DFT results

La2 O6 Zn1 Zr1 (Fm-3m)
functional: PBEsol
ΔE_f: -2.91 eV per atom

Rh2 Sb1 (Fm-3m)
functional: r2SCAN
ΔE_f: -0.38 eV per atom

Al2 O6 Pb1 Zr1 (P4/mmm)
functional: r2SCAN
ΔE_f: -2.76 eV per atom

Ge1 S1 Se1 (P3m1)
functional: PBEsol
remark: doubtful: it includes the strain energy of another functional's geometry
ΔE_f: -0.21 eV per atom